First-principles data

r2SCAN run on Cs3Ca7Cl2F15 (Cmmm, No. 65) finished: formation energy per atom = -3.81 eV/atom
r2SCAN run on BaLa3O3 (Pm-3m, No. 221) finished: formation energy per atom = -2.43 eV/atom
r2SCAN run on Mn2Pt (I4/mmm, No. 139) finished: formation energy per atom = -0.53 eV/atom
r²SCAN+U run on MnFeF5 (Cmcm, No. 63) finished: formation energy per atom = -2.75 eV/atom
r2SCAN run on Ga2Ge (P2/c, No. 13) finished: formation energy per atom = 0.03 eV/atom
r²SCAN+rVV10 run on CuHgPCl (C2/m) finished: formation energy per atom = -0.35 eV/atom
r²SCANh run on Tm2S3 (Pnma, No. 62) finished: formation energy per atom = -2.41 eV/atom
r²SCAN+rVV10 run on WSbO5 (P-1, No. 2) finished: formation energy per atom = -1.98 eV/atom